molybdenum trichloride (MoCl₃) (Pm3̄m, No. 221), pressure: 1.5 GPa by r²SCAN (remark: doubtful) → k (193 nm) 1.534
IrBO₃ (R3̄c, No. 167) by HSE (remark: doubtful: two programs disagree under PBEsol) → k (193 nm) 0.308
RbNaPo (P4/nmm, No. 129) by GGA-PBEsol → k (193 nm) 1.369
NaCu3ZrSe2S2 (Cmm2) by GGA-PBEsol → k (193 nm) 1.653
NaScW₂O₈ (P3̄m1, No. 164) by r²SCAN (remark: doubtful: two programs disagree under PBEsol) → k (193 nm) 1.248
Cs₄Ge₂Cl₄IBr₃ (Amm2, No. 38) by DD-RSH-CAM (remark: doubtful) → k (193 nm) 0.785
MgCd₂Zn₂O₅ (I4̄m2, No. 119) by GGA-PBEsol → k (193 nm) 0.623
sodium hydrogen selenide (NaHSe) (Ama2, No. 40) by N12 → k (193 nm) 1.279, isotropically averaged refractive index n(λ → ∞) 1.788
Ba₂ScMoO₆ (Fm3̄m, No. 225) by GGA-PBEsol (remark: doubtful) → k (193 nm) 0.920
Be₄MgTe₅ (I4̄m2, No. 119) by GGA-PBEsol → k (193 nm) 2.693
CaPbTe₂ (P4/mmm, No. 123) by GGA-PBEsol → k (193 nm) 1.959
PtGe (P63/mmc), on the lattice of NiGe by r²SCAN → k (193 nm) 1.799
Ca₂MgO₂I₂ (C2/m, No. 12) by GGA-PBEsol → k (193 nm) 1.879
HgZnSSe (P63mc) by GGA-PBEsol → k (193 nm) 1.704
Ca₂SnSe₄ (Cmmm, No. 65) by GGA-PBEsol → k (193 nm) 2.280
ordered Si₀.₅Ge₀.₅O₂ (I4̄, No. 82) by HSE (remark: doubtful: two programs disagree under PBEsol) → k (193 nm) 0.000
TlAlPo₂ (I4/mcm, No. 140) by GGA-PBEsol → k (193 nm) 2.194
krypton (Kr) (Fm3̄m, No. 225), pressure: 2 GPa by HSE06+BSE → k (193 nm) 0.000
RbKNaP (P6₃mc, No. 186) by GGA-PBEsol → k (193 nm) 0.678
TlHgF₃ (Pm3̄m, No. 221) by GGA-PBEsol → k (193 nm) 0.699, isotropically averaged refractive index n(λ → ∞) 1.950, ne − no 0.000
Mg4HgSe5 (R-3m) by GGA-PBEsol → k (193 nm) 2.180
ScB₃N₄ (Amm2, No. 38), ordered, space group Ima2 by HSE (remark: doubtful: a label or description may not fit the structure that was computed) → k (193 nm) 0.935
NbRh2Zn (I4/mmm), +5.4% shear strain between [001] and [110] by GGA-PBEsol (remark: doubtful: two programs disagree under PBEsol) → k (193 nm) 2.372
CuBiO₂ (P6₃/mmc, No. 194) by GGA-PBEsol → k (193 nm) 1.602
Na₃Ag₃As₂ (R3̄m, No. 166) by GGA-PBEsol → k (193 nm) 1.571
Al2SeSCl2 (Pm) by PBEsol+D3(BJ) → k (193 nm) 1.563
Ba₃As₂S₈ (P3̄m1, No. 164) by GGA-PBEsol → k (193 nm) 2.194
Ba2P2O7 (C2/m) by GGA-PBEsol → k (193 nm) 0.190
Ir₂HgGa (P4₂/mmc, No. 131) by LAK → k (193 nm) 2.214
double perovskite Sr2AlTaO6 (Fm-3m) by GGA-PBEsol (remark: doubtful: two programs disagree under PBEsol) → k (193 nm) 0.652
beta-BaHfP₂O₈ by GGA-PBEsol → k (193 nm) 0.544
Ge₃SeTe₂ (I4/mmm, No. 139) by GGA-PBEsol → k (193 nm) 2.093